We ran HSE on tetragonal BaSrW₂O₈ in I-4m2 and found that its heat of formation is -2.7 eV/atom. We ran r²SCAN on a hexagonal Sc₂SbSe(11-20) slab in P-6m2 (3.9-Å-thick slab) and found that its surface formation energy is 0.6 J/m^2. We ran r2SCAN+SOC on a tetragonal Ta₈Pt(1 0 0) slab in I4/mmm (19.2-Å-thick slab) (remark: doubtful: it includes the strain energy of another functional's geometry) and found that its surface formation energy is 3.3 J/m^2. When a neutral zirconium-on-tungsten antisite defect in monoclinic HfZrW₂C₄ in C2/m (relative to the pure elements, supercell of 32 atoms) is calculated with GGA-PBEsol (remark: doubtful: it relaxed to a cell whose proportions differ from the given one's by over 8%), the formation energy is -1.6 eV. We ran GGA-PBEsol on a rhombohedral CoCu₆Al(11-20) slab in R-3m (8.0-Å-thick slab) and found that its magnetic moment per atom is 0.2 Bohr magnetons per atom. We ran PBEsol+DMFT on monoclinic TiV₂WSi₂ in Pm and found that its largest local d moment surviving at long times in the paramagnet is 0.289 μB, its largest instantaneous d-shell moment m_inst is 1.887 μB and its ratio of the quasiparticle effective mass to the band mass is 1.201. We ran DFT-LDA on tetragonal Mg₂Y₂Ag₃Au in I4mm and found that its electronic density of states near the Fermi level (within about 0.4 eV) is 0.601 states/eV per atom. We ran GGA-PBEsol on a rhombohedral Mn₂AuN(11-20) slab in R-3m (4.3-Å-thick slab) (remark: doubtful) and found that its average distance from each atom to its closest neighbor is 2.094 Å, its height difference between the highest and lowest nuclei in the film is 2.912 Å and its minimum interatomic distance is 1.871 Å. When S substituting for As in K4Na2AsBi in P-6m2 (1 in 4) is calculated with GGA-PBEsol (remark: doubtful), the total spin magnetic moment of the cell is 0.249 μB and the largest on-site spin moment is 0.008 μB. We ran MS-PBEl on the neutral yttrium self-interstitial in hexagonal Y₂LuScO₆ in P-6m2 (30 atoms/cell) (remark: doubtful: the moment doesn't fit the electron count, so bands are partly filled on this k-mesh) and found that its total spin magnetic moment of the cell is 0.748 μB and its largest on-site spin moment is 0.071 μB. When trigonal Ni₅AgIn₉ in P31m is calculated with GGA-PBEsol, the K_0 is 105 GPa. We ran SOGGA on a β-UCdO₄(0 1 0) slab (10.6-Å-thick slab) and found that its electron affinity χ is 4.6 eV. When tetragonal PtSi in I4/mcm is calculated with r²SCAN, the calculated E_gap is 0.0 eV. In experiments on PtSi (phase not stated), the band gap is 0 eV (metallic, no gap). We ran GGA-PBEsol on rhombohedral Mn₂TiCrTe₆ in R3 and found that its electronic density of states near the Fermi level (within about 0.4 eV) is 0.674 states/eV per atom, its near-E_F spin polarization is 3.03 % and its largest on-site spin moment is 3.349 μB. When a gold-on-zinc substitution in monoclinic Ti₅ZnGa₂ in C2/m (sublattice concentration 1/4) is calculated with r2SCAN+D3(BJ), the ΔE_sub is -0.6 eV. When tetragonal NaAg₄Cl₅ in I4/mmm is calculated with GGA-PBEsol, the lowest q = 0 optical phonon frequency ν_opt (minus sign if imaginary) is 19.84 1/cm, the one-third of the trace of the high-frequency dielectric tensor is 4.808, the orientationally averaged refractive index in the long-wavelength limit is 2.193 and the n_e − n_o is -0.031.